HfZrTaNbSn$_{2}$ [C2] | r²SCAN+SOC | volume: 21.0 Å³/atom
cobalt(III) oxyfluoride [P4$_{1}$2$_{1}$2], in the TiOF lattice | r2SCAN meta-GGA | net magnetization: 1.33 μB per atom
Pt$_{2}$CuAgGa$_{4}$ [Pm] | MACE-MPA-0 (machine-learned potential) | shear modulus (VRH average): 26.75 GPa | aggregate Young's modulus Y (VRH): 72.85 GPa | ν (Hill average): 0.362 | longitudinal wave speed c$_{L}$ in a polycrystal: 3.438 km/s | v$_{t}$ (polycrystal): 1.600 km/s | Debye temperature Θ$_{D}$ from the average sound velocity: 209.9 K
tetragonal CHN [I4mm], external pressure of 0.5 GPa | HSE06+D3 | calculated band-gap energy: 8.22 eV